| crystal | symmetry | case | functional | remark | result |
|---|---|---|---|---|---|
| sublimation Al2(C11H23NO3)2(Me)2(s) → Al2(C11H23NO3)2(Me)2(g) (C11H23NO3 has SMILES COCCN(CC(C)(C)[O-])CC(C)(C)[O-]) | - | molecular crystal, sp. gr. P-1, Z(primitive) = 1 | r2SCAN-D4//rev-vdW-DF2 | the same calculation in rev-vdW-DF2 missed its lab check on differences between like compounds | E_sub (no ZPE or thermal corrections) 172.9 kJ mol⁻¹; subl. enthalpy (298 K) 166.5 kJ mol⁻¹; dispersion component (D4) of the static energy of sublimation 112.9 kJ mol⁻¹ |
| SiI2 adsorbed on Si-terminated Mo3Si(110) precovered with 4.4 Cl per nm² | - | 1.35 nm² cell | rev-vdW-DF2 | - | net QTAIM charge on the adsorbate -0.16 e; change in work function due to adsorption -0.13 eV; highest harmonic vibrational frequency of the adsorbate 404 cm⁻¹ |
| Ga-Zn-O in the amorphous phase (Ga:Zn at. ratio 2:1) | - | Ga atom (bonded to 4 O at 1.81 to 1.96 Å) (the higher in coupling of 2 such), quenched, defect-free, sample ID 4 | r²SCAN | such values missed their lab check; a learned potential made the glass | nuclear quadrupole coupling constant C_Q of ⁷¹Ga 25.5 MHz; EFG tensor asymmetry 0.37 |
| combined attack of HF and H3O⁺ on a Si(GeH3)2(OH)-GeH3 cluster representing SiGe with Si–Ge bond rupture in aqueous medium | - | associative reaction path, 1 M etchant as a preformed complex, 3 added explicit waters | r2SCAN-D4/SMD//B3LYP-D4 | this method missed its lab check; in ωB97M-V/SMD it lies below a neighboring minimum, so is no barrier from that side | free energy of the third transition state (2 hydrogen transfers) relative to the isolated reactants at 25 °C 74.1 kJ mol⁻¹ |
| Si (elemental silicon) | - | Au_Si-Se_Si pair, lowest-energy configuration for each charge state | DD-r2SCAN | the spin is unsure | E(1+/0) - E_VBM 0.51 eV; shift per unit pressure of the (+1/0) defect level measured from the valence band edge, E_T − E_V -4 meV/GPa; pressure coefficient of the (+1/0) transition level relative to the conduction band, as depth below the CBM -13 meV/GPa |
| hydroxylated monoclinic HfO2(-111) with 2.3 terminal and 2.3 bridging OH/nm² | - | reaction O-H* + VO(OiPr)3 → O-VO(OiPr)2* + iPrOH (first ligand exchange), 1.31 nm² supercell | ωB97M-V//r2SCAN+rVV10 | r2SCAN+rVV10 missed its lab check on barriers; includes a rearrangement after desorption | overall energy barrier including desorption (largest rise from any state to a later one) 0.56 eV |
| the gas-phase ion-pair formation e⁻ + ZrF3(NMe2) → ZrF3⁻ + NMe2⁺ (rearranged) + e⁻ | - | - | ωB97M-V//ωB97X-D3(BJ) | not checked against measurements | thermochemical threshold E_th(0 K) 8.59 eV |
| bare Ta(110) surface | - | ordered monolayer of the amine C6H7N (R-NH2 → RNH2*, R = phenyl), 5.21 molecules/nm², 2 per cell | r2SCAN+rVV10 on rev-vdW-DF2 geometries | not checked against measurements; not every molecule is bonded to the surface | reaction energy per molecule relative to the uncoated surface and gas-phase molecules (negative = favorable) -0.89 eV |
| Si vacancy near the interface of HfO2/SiO2 on Si0.75Ge0.25(001) strained in-plane to Si | - | d = 3.1 Å from interface 4 on the Si0.75Ge0.25 side, lower Si0.75Ge0.25 (001) face contacting SiO2, 2×Ge + 2×Si coordination | r²SCAN | one site in one model; shallow levels aren't counted; a nearby site is lower; a lower state of another sort isn't counted | stable charge state at the VBM of Si0.75Ge0.25 0.00 e; q(E_F = E_CBM), Si0.75Ge0.25 -2 e |
| Al2O3/4H-SiC(0001) stack | - | O atom (bonded to 1 C at 1.45 Å and 1 Al at 1.76 Å with an angle of 138°; 2.4 Å from the defect's centre; 0.6 Å into the amorphous Al2O3 from the interface at the C face (000-1) of 4H-SiC) at an O vacancy (charge 0; 1.8 Å into the amorphous Al2O3 from the interface at the C face (000-1) of 4H-SiC) in a stack | r2SCAN ΔSCF on HSE06 geometries | atoms' shifts narrowly missed their lab check; one small model of the interface | O 1s core-electron binding energy shift (ΔCEBE), zeroed at the interior average of the amorphous Al2O3 film without the defect -0.30 eV |
| In-Zn-O in the amorphous phase (In:Zn at. ratio 2:1) | - | Zn atom (bonded to 4 O; 2.94 Å from the defect) at an O vacancy with one H 3.8 Å away (charge -1; as H on metal; the missing O was bonded to 3 In and 1 Zn; the metals nearest to the vacant site are Zn at 1.8 Å, In at 1.8 Å, In at 2.2 Å, Zn at 2.9 Å and In at 3.2 Å) | r²SCAN | not checked against measurements; a learned potential made the glass; it may ionize in a larger cell; metals trap two of the electrons, and in HSE06 such forms are almost never as stable as charge +1; without the cell's charged background, about 0.2 eV higher per unit of positive charge; with the core hole its sign may differ | initial-state Zn 1s core-level binding energy shift relative to the Zn average in the defect-free film -0.61 eV; initial-state Zn 1s core-level shift (CLS) from the same atom's binding energy in the pristine structure -0.47 eV |
| single Sc adatom on a free-standing pristine 1T-HfSe2 monolayer | - | relaxed adsorption geometry | r2SCAN+rVV10 | - | Bader partial charge of scandium 1.57 e; nearest-neighbour Sc–Se distance 2.48 Å; nearest-neighbour Sc–Hf distance 3.48 Å |
| alpha-quartz SiO2 | P3221 | Zr on Si's site next to interstitial F, charge 0, spin 1/2, about C1 symmetry | DD-PBE0 on HSE06 geometries | - | total spin-up minus spin-down population of the F atoms 0.18 electrons; total spin-up minus spin-down population of the O atoms 0.84 electrons; total spin-up minus spin-down population of the Si atoms -0.01 electrons; total spin-up minus spin-down population of the Zr atoms -0.01 electrons |
| anatase TiO2 with 4 Ti replaced by V and 1 Ti vacancy per 16 f.u. | - | relaxed to zero stress, lowest-energy configuration sampled, SG C2 | r2SCAN+rVV10 | not checked against measurements | mean bond distance around Ti 1.942 Å; effective coordination number (ECN) of titanium 5.9; mean bond distance around V 1.772 Å; effective coordination number (ECN) of vanadium 4.2 |
| the aqueous cleavage of the Zr-O bond of Zr(OH)3-OZr(OH)3 (a cluster model of ZrO2) by F⁻ | - | 1 further explicit water, etchant at 1 mol/L, a path on which the metal first binds the new group | ωB97M-V/C-PCM//B3LYP-D4 | this method missed its lab check; includes the metal's uptake of water; the metal may hold too few waters; with so few waters the separated reactants lie too high, so the etchant seems too reactive; forms with a further bridge, which can be much lower, were left out | relative Gibbs energy of the post-reaction complex (25 °C, separated reactants as zero) -60.3 kJ mol⁻¹ |
| CrF3 bulk | R-3c | etch reaction CrF3(s) + Hacac(g) → CrF2(acac)(g) + HF(g) | ωB97M-V//r2SCAN+rVV10 | only r2SCAN+rVV10 has a lab check's verdict | overall reaction energy per atom removed 2.93 eV |
| AlF3 adsorbed on Al-terminated NiAl(100) | - | - | rev-vdW-DF2 | - | nearest-neighbour distance from adsorbate Al to surface Al 2.79 Å; nearest-neighbour F_ads–Al_surf distance 1.84 Å; length of the longest Al-F bond within the adsorbed species 1.87 Å |
| Hf(N(CH3)2)3(Cp)* → Hf(N(CH3)2)3* + (Cp)* on the Hf/N-terminated HfN(100) surface | - | - | rev-vdW-DF2 | this method missed its lab check; a much lower path may exist; only an estimate, as no saddle converged | transition-state energy relative to the adsorbed reactant 1.25 eV; apparent activation energy relative to the gas-phase reactant -1.09 eV |
| gas-phase dissociation Pt(NH2)(acac)⁻ → Pt(NH2)⁻ + acac | - | acac: acetylacetonato | ωB97M-V//ωB97X-D3(BJ) | not checked against measurements | energy change on dissociation at 0 K 3.26 eV |
| exit-channel complex of the gas-phase MoCl4 + Si2Cl6 → Mo(SiCl3)Cl3 + SiCl4 silylation | - | spin triplet | PBE0-D3(BJ)//ωB97X-D3(BJ) | not checked against measurements | ΔH(298 K) relative to separated reactants -27.9 kJ mol⁻¹ |
| monolayer SnS2 supported by a polar CuGaP2Se6 monolayer | - | √3×√3 on 1×1, 30° rotation, polar layer bearing the strain, dipole-toward-SnS2 state minus dipole-away-from-SnS2 state | optB86b-vdW | not checked against measurements; sensitive to the choice of valence shells | ΔE per unit area -1.08 meV Å⁻² |
| substitutional C on the Si site near the SiO2/4H-SiC(1-100) interface | - | in 4H-SiC at 1.3 Å from interface 2, a (3C, 1O)-coordinated site | HSE | one site in one model; one charge is only metastable; this method missed its lab check; includes rebonding | vertical charge transition level (charge -2 to -1) above the valence-band maximum of 4H-SiC 2.52 eV; E_rel (q: -2 → -1, after the vertical transition) 0.93 eV; ΔQ (-1/-2) 6.7 amu^½ Å |
| tellurium-doped GaSb (F-43m) with a dopant concentration of 2.7×10²⁰ atoms/cm³ (1.56% of the antimony replaced) | - | without spin-orbit coupling, r2SCAN+rVV10 cell size and shape kept as before doping, periodically spaced neutral dopants | LAK on r2SCAN geometries | not checked against measurements | carrier group velocity at the Fermi surface divided by that of the pristine host band, corrected for the array's zone folding 0.97; spectral weight of the band crossing E_F after unfolding 97 %; projection of the band onto Te atoms at the Fermi surface 3.0 %; host band weight on the substitution site before doping (at the Fermi surface) 0.8 % |
| breaking of the Si-O bond of Si(NH2)2(OH)-OSiH3 by HF together with HCl in water (silicon oxynitride cluster model) | - | associative reaction path, 1 M etchant as a preformed complex, 3 added explicit waters | ωB97M-V/SMD//B3LYP-D4 | this method missed its lab check | electronic energy of the reactant complex relative to the isolated reactants -98.4 kJ mol⁻¹; ΔE_elec of TS1 (Si–F formation, H transfer) vs. separated reactants -81.0 kJ mol⁻¹; electronic energy of formation of the first intermediate (adduct) from the isolated reactants -151.8 kJ mol⁻¹; electronic energy of TS2 (H transfer) relative to the separated reactants -126.1 kJ mol⁻¹; relative electronic energy of the second intermediate (adduct, separated reactants set to zero) -129.0 kJ mol⁻¹; relative electronic energy of TS3 (transfer of 3 H, separated reactants = 0) -125.0 kJ mol⁻¹ |